Y2Sc3N5 (R3m) by r²SCAN => static k value 13
ordered LaTlS0.5Se1.5 (#156) by r²SCAN => static k value 21